Calculated properties

At the LDA level, Sc1 Ti5 in P$\bar{6}$2m shows a density of states within about 0.2 eV of the Fermi energy of 1.055 states/eV per atom.